DFT results

[DFT (r2SCAN)] polar orthorhombic ZrO2 (space group 29) with cation-site La at 6.25% and compensating O vacancies on 1.56% of the O sublattice, (111) layer strained biaxially by -3%, random alloy modelled by a single Zr30La2O63 SQS, no domain walls, long axis as 1 and polarization direction as 3, fluorite taken as the nonpolar reference (remark: not checked against measurements): out-of-plane d33,f of a substrate-clamped film = -18.75 pm/V
[r2SCAN-D4/SMD//B3LYP-D4 with no outer waters] aqueous conversion of [WO2(H2PO4)(OH)(H2O)2] (distorted octahedral, singlet, ligand bound by 1 phosphoryl O, protonated at phosphoryl O ×2) to [WO2(H3PO4)(OH)2(H2O)] (octahedral, singlet, ligand bound by 1 phosphoryl O, protonated at phosphoryl O ×3), balanced by liquid water; ligand, in any protonation state: phosphate (remark: not checked against measurements): ΔG°(25 °C) = 3.9 kJ mol⁻¹
[hybrid DFT (HSE06)] one N atom replacing one O atom in a-InGaZnO4, avg. of 4 sites, 2 Ga + 1 Zn around the defect anion, E_F = E_CBM, vs. ½N2 and ½O2 (remark: a learned potential made the glass; not checked against measurements, and a related check on crystals missed; a single hole may be bound too weakly): formation energy at charge 0 = 4.58 eV
[hybrid DFT (HSE06)] an O vacancy near the interface of amorphous Al2O3 on amorphous InGaZnO4, 1.6 Å into the amorphous InGaZnO4 from interface 2, at a site bonded to 2 In + 2 Zn (remark: one site in one model; a metastable level; the glass itself may hold the carrier; includes a wider rearrangement of the stack; this method missed its lab check; includes rebonding): charge transition level above the a-InGaZnO4 VBM for +1 → 0, at the fixed geometry of the initial charge state = 3.28 eV, lattice relaxation energy following the vertical +1 → 0 transition = 1.05 eV, charge transition level above the a-InGaZnO4 VBM for 0 → +1, at the fixed geometry of the initial charge state = 0.55 eV, lattice relaxation energy following the vertical 0 → +1 transition = 1.68 eV, mass-weighted distortion ΔQ (+1/0) = 20.3 amu^½ Å
[ωB97M-V//ωB97X-D3(BJ)] reaction CF2I2(g) + e⁻ → CFI2⁻(g) + F(g) (remark: not checked against measurements): thermochemical onset at 0 K = 2.31 eV
[r2SCAN+rVV10] bare TiN(100) surface, reaction hexyne → C6H9* + H* (by C-H scission, with the H going to the surface's N; hexyne = 3-hexyne), simulation cell cross-section 1.16 nm²: QTAIM charge of the reacting Ti atom at the transition state = 1.86 e, QTAIM charge of the reacting N atom at the transition state = -1.73 e, QTAIM charge of the reacting C atom at the transition state = -0.16 e, QTAIM charge of the reacting H atom at the transition state = 0.32 e
[r2SCAN+rVV10//rev-vdW-DF2] the reaction SiH2Cl2* → SiH2Cl* + Cl* on Si-terminated C54-TiSi2(111) precovered with 10.3 Cl per nm², 1.36 nm² cell (remark: the same calculation in rev-vdW-DF2 missed its lab check on clean surfaces' barriers; the surface itself rearranges; the layer rearranges into a lower form than its reference; an adsorbed state may be short-lived; the layer has a lower arrangement that the search missed; counts from the reactant's rearranged layer; may include a further rebuilding of the surface; only an estimate, as no saddle converged): activation energy (E_a) relative to the adsorbed reactant state = 3.36 eV, reverse E_a relative to isolated adsorbed products = 3.26 eV
[transition-state theory on r2SCAN+rVV10] methylated amorphous SiO2 as a model for SiOCH, with 2.8 Si–CH3 nm⁻² and 1.4 OH nm⁻², (1-ethyl-1,4-cyclohexadiene)(ethylbenzene)ruthenium adsorbed on a full inhibitor layer of butylphosphonic acid (bound by BuPO3H2 + OH* → PC4H10O3* + H2O; 0.7 per nm²), simulation cell cross-section 1.45 nm² (remark: not checked against measurements; one patch of a glass that a learned potential made; the slab may have a lower form; with estimated vibrations): Arrhenius activation energy of molecular desorption at 250 °C = 0.77 eV, log10(ν_des / s⁻¹) for desorption of the intact molecule at 250 °C = 19.1, 150 °C rate constant for desorption as the intact molecule, as log10(k/s⁻¹) = 9.9, 250 °C rate constant for desorption as the intact molecule, as log10(k/s⁻¹) = 11.7, 350 °C rate constant for desorption as the intact molecule, as log10(k/s⁻¹) = 12.8
[HISS] vacant O site with 2 neighboring Hf exchanged for 2 Al near the boundary between an amorphous HfO2 film and the underlying amorphous In2O3, 0.0 Å into the a-HfO2 from interface 1 (remark: one site in one model; shallow levels aren't counted; the defect moves or rebonds away from this site; a nearby site is lower; a lower state of another sort isn't counted): equilibrium charge state for E_F = E_VBM of a-In2O3 = 2 e, stable charge state at the CBM of amorphous In2O3 = 0.00 e
[r2SCAN+rVV10] polar orthorhombic ZrO2 (space group 29) with cation-site Pb at 3.12% and compensating O vacancies on 1.56% of the O sublattice, zero stress, one Zr31PbO63 SQS supercell, coherent switching path through the t-phase: transition-state cell volume normalized per cation site = 34.22 Å3, calculated energy band gap (at the transition state) = 3.27 eV
[r2SCAN + one-dimensional multiphonon theory with HSE06 coupling] 2H-aluminium nitride, B_Al center, total magnetic moment 1 μB for q = +1 and 0 μB for q = 0 (remark: from an extrapolated curve; such values missed their lab check badly, and real capture can be far faster): direct non-radiative multiphonon capture cross-section for holes at 300 K, defect initially in charge state 0 = 7.4e-22 cm²
[DFT (r2SCAN)] polar orthorhombic Hf0.5Zr0.5O2 (space group 29) with cation-site Sc at 6.25% and compensating O vacancies on 1.56% of the O sublattice, Hf15Zr15Sc2O63 SQS (one configuration), (111) film strained biaxially by +1%, collective polarization reversal with role reversal of polar and spacer layers (remark: the same calculation in r2SCAN+rVV10 missed its lab check; real films switch at far lower fields): forward-switching intrinsic E_c, from the steepest gradient of the energy–polarization path = 10.5 MV/cm, intrinsic switching field from the maximum slope of the energy path, backward = 10.1 MV/cm
[r2SCAN+rVV10] isolated copper adatom on an unsupported 2H-WSe2 monolayer (remark: not checked against measurements): binding energy of the free neutral atom to the sheet (positive if bound) = 1.33 eV
[r2SCAN+rVV10] Pt_3 cluster on the clean wurtzite ZnO(10-10) surface, prior to any reaction with the substrate (remark: this method missed its lab check; rests on an intact structure that is metastable against reacting with the surface; the flat form isn't level): energy of the heaped or upright form less the flat-lying form = 0.58 eV
[HSE06-D3(BJ)//r2SCAN+rVV10] Si(100)-(2×1):H with one H per dimer atom, etch step (*O)(*Si)(*SiH)SiF + HF(g) + H2O(g) → (*O)(*SiH)SiF2 + *SiH + H2O(g) (HF breaking the Si-Si back bond, with H2O as the proton's relay; O inserted in one of its back bonds), supercell cross-section 1.18 nm² (remark: r2SCAN+rVV10 missed its lab check on barriers; a higher saddle may lie on the way; the saddle covers only a later part of the step; the saddle covers only part of the step): reverse barrier from the adsorbed products = 1.84 eV
[r2SCAN with semicore states] amorphous multicomponent oxide with In, Ga and Zn cations in a mole ratio of 4:2:3, In atom (bonded to 6 O at 2.09 to 2.33 Å), sample 3, generated by quenching, no defect introduced (remark: such values missed their lab check, which had only other elements; a learned potential made the glass): indium-115 quadrupolar coupling C_Q = 246 MHz
[RPBE] Cu_Si at the Σ11 (113)[1-10] symmetric tilt grain boundary in CaF2-type CoSi2, area per solute atom of 0.94 nm² (remark: not checked against measurements): impurity segregation energy at the most favourable site with respect to a substitutional lattice site in bulk CoSi2 (negative = exothermic) = -1.06 eV
[transition-state theory on r2SCAN+rVV10 (no better than guessing on published processes)] bare W(110) vs. a-SiO2 (4.1 OH/nm²), initial uptake of tetrakis(dimethylamido)zirconium with no inhibitor, precursor partial pressure 10 Pa (remark: this method missed its lab check on sticking probabilities; first steps on ideal surfaces, not a film's selectivity; one patch of a glass that a learned potential made; the slab has a lower form; this approach missed its lab check on selectivity; uptake on SiO2 may be too high; uptake on W(110) may be too high): log10 of the uptake rate ratio of W(110) to SiO2 at 150 °C = 0.0, log10 of the uptake rate ratio of W(110) to SiO2 at 250 °C = 0.0, log10 of the uptake rate ratio of W(110) to SiO2 at 350 °C = 0.0
[ωB97M-V/SMD//B3LYP-D4] the aqueous cleavage of the Ta-O bond of TaO(OH)2-OTaO(OH)2 (a cluster model of Ta2O5) by H2SO4, 3 further explicit waters, etchant at 1 mol/L, its parts already together, a path on which the metal first binds the new group (remark: this method missed its lab check; includes the metal's uptake of water; the metal may hold too few waters; forms with a further bridge, which can be much lower, were left out): electronic energy of the third intermediate relative to the separated reactants (with the bond whole and a new group other than water on the metal) = -169.9 kJ/mol, electronic energy of the fourth saddle point (Ta–O dissociation step) relative to the separated-reactant asymptote = -153.8 kJ mol⁻¹, electronic energy ΔE of the product complex referenced to the free reactants = -157.2 kJ mol⁻¹
[r2SCAN+rVV10] unsupported 2-cation-layer HfO2 (111) slab cleaved from the monoclinic P21/c phase, clean slab (remark: this method missed its lab check): percentage change from bulk in the separation of cation layers 1 and 2 (labelled from the surface inwards, mean of upper and lower faces) = -1.2 %
[RPBE//rev-vdW-DF2] an adlayer of CN on Si-terminated hexagonal MoSi2(10-11), 1.07 nm² cell (remark: not checked against measurements; the surface itself rearranges; at best metastable in rev-vdW-DF2; lies above a mixture of thinner and denser layers in rev-vdW-DF2; may be far too high, as forms that rebuild the surface were set aside): E_f/adsorbate (mean) at 9.4 per nm², gas references CH4, NH3 and H2 = 3.12 eV, E_f/adsorbate (mean) at 11.2 per nm², gas references CH4, NH3 and H2 = 3.22 eV
[r2SCAN+rVV10//rev-vdW-DF2] cyclo[C(CHC)CCCHCH]* → CCHCHC(C)CHC* on Ru(0001) (remark: the same calculation in rev-vdW-DF2 missed its lab check): activation energy (E_a) relative to the adsorbed reactant state = 0.62 eV
[transition-state theory on r2SCAN+rVV10] pristine Cu(111), reaction [CHO2]* + HfCp(NMe2)3 → NMe2* + [CHO2]Hf(C5H5)(NMe2)2* (HfCp(NMe2)3 = (cyclopentadienyl)tris(dimethylamido)hafnium) at a full inhibitor layer of HCOOH (bound by HCOOH → CHO2* + ½ H2; 6.7 per nm²), less one molecule per cell,, A = 1.48 nm², P = 10 Pa (remark: not checked against measurements; an unconfirmed saddle; the product can fall back, so it assumes a further step that takes 1 s; with estimated vibrations): log10 of the site-normalized net reaction rate in s⁻¹ at 150 °C, with competing channels neglected = 1.3, log10 of the site-normalized net reaction rate in s⁻¹ at 250 °C, with competing channels neglected = -2.0, log10 of the site-normalized net reaction rate in s⁻¹ at 350 °C, with competing channels neglected = -4.1
[PBE0-D3(BJ)] gas-phase reaction SiMe2(NMe2)2 + H2O → SiMe(NMe2)2(OH) + CH4 (remark: not checked against measurements; the barrier from the reactants' complex may be much higher): single-step enthalpy barrier at 298 K from separated reactants = 179.9 kJ mol⁻¹, entropic term ΔS‡ of the one-step barrier at 298 K and 1 bar, measured from separated reactants = -172 J/(mol K)
[DFT-PBEsol] diamond-cubic Ge [Fd-3m], Pd on Ge's site, neutral (remark: rough, as its electronic state depends on the k-points): shortest Pd–Ge distance around Pd (×4) = 2.39 Å
[rev-vdW-DF2//r2SCAN+rVV10] amorphous WO3 with 4.1 OH per nm² (a model of tungsten's native oxide), reaction O-[C3H9Si]* + MoO2Cl2 → O-MoOCl2(O[C3H9Si])* at a full inhibitor layer of (dimethylamino)trimethylsilane (bound by SiMe3(NMe2) + H* → SiC3H9* + C2H7N; 2.7 per nm²), less one molecule per cell,, 1.46 nm² cell (remark: not checked against measurements; one patch of a glass that a learned potential made): energy of the transition state with respect to the separated reactants = 0.83 eV, transition-state energy relative to the adsorbed state = 1.43 eV, reaction energy to the adsorbed products, relative to the separated reactants = -0.61 eV
[DFT-PBEsol] hexagonal TaN (tantalum(III) nitride) [P-6m2], WC prototype, fully relaxed shear in the (10-11)[-12-10] slip system: Cauchy shear stress τ under 19.2% shear deformation = 31.2 GPa, Cauchy shear stress τ under 21% shear deformation = 29.9 GPa
[B2GP-PLYP-D3(BJ)//ωB97X-D3(BJ)] gas-phase dissociative ionization e⁻ + Rh(cod) → Rh + cod⁺ + 2 e⁻, cod: 1,5-cyclooctadiene (remark: not checked against measurements; a ground state's spin is unsure; an atom's spin-orbit lowering may be too small): thermochemical onset at 0 K = 11.64 eV
[ωB97M-V//ωB97X-D3(BJ)] gas-phase oxidative addition IrCp(CO) + SiH2Cl2 → Ir(SiH2Cl)CpCl(CO) (remark: this method missed its lab check on transition metals' reaction enthalpies; strong spin-orbit coupling is left out): H(products) − H(reactants) at 298 K = -217.2 kJ mol⁻¹, reaction Gibbs free energy (T = 100 °C, p = 1 bar) = -147.0 kJ mol⁻¹, reaction Gibbs free energy (T = 200 °C, p = 1 bar) = -127.4 kJ mol⁻¹, reaction Gibbs free energy (T = 300 °C, p = 1 bar) = -107.9 kJ mol⁻¹, reaction Gibbs free energy (T = 400 °C, p = 1 bar) = -88.5 kJ mol⁻¹
[r2SCAN+rVV10//rev-vdW-DF2] AlH(CH3)2Cl adsorbed on the Al-terminated RuAl(100) surface (remark: the same calculation in rev-vdW-DF2 missed its lab check): energy of formation from Al(s), CH4(g), HCl(g) and H2(g) = -2.28 eV
[DFT (r2SCAN)] orthorhombic YGe3 [Cmcm], structure optimized with r2SCAN, axes chosen so that b > a > c: (ρ₀λ)_a, constant mean free path = 12.7 ×10⁻¹⁶ Ω m², b-axis ρ₀λ figure of merit in the constant-mean-free-path approximation = 41.7 ×10⁻¹⁶ Ω m², c-axis ρ₀λ figure of merit in the constant-mean-free-path approximation = 12.1 ×10⁻¹⁶ Ω m², ρλ (constant λ, from direction-averaged σ) = 16.2 ×10⁻¹⁶ Ω m²
[HSE06-D3(BJ)//r2SCAN+rVV10] hydroxylated tetragonal SrTiO3(001), SrO-ended, with 3.3 OH that bridge two Sr and 3.3 lattice OH per nm², etch step *Sr + *OH + HF(g) + H2O(g) → *Sr-F + H2O(g) + H2O(g) (HF turning OH into H2O, with H2O as the proton's relay, with its F going to Sr), 1.21 nm^2 surface supercell (remark: not checked against measurements; the surface is metastable, as it has a lower form): total co-adsorption energy of the two molecules in the initial state, negative for binding = -1.54 eV, E_rxn, isolated reactants to isolated products = -0.75 eV, E(adsorbed products) − E(separated reactants) = -2.32 eV, total desorption energy of both gaseous products = 1.57 eV